According to r²SCANh, LiScO2 [I41/amd, tetragonal] has a formation energy of -3.28 eV/atom.

According to r²SCAN+rVV10, CsNb2I7 [Fdd2, orthorhombic] has a formation energy of -0.84 eV/atom.